Computed values

We ran r2SCAN meta-GGA on a pair of substitutional ruthenium (replacing rhodium) and interstitial oxygen atoms in metallic rhodium (Rh) (Fm-3m) (cell with 108 lattice sites, defect–defect distance 4.20 Å, 1 bridging host atom, O 4-fold coordinated to Rh) and found that its shortest O-Rh interatomic distance is 1.91 Å.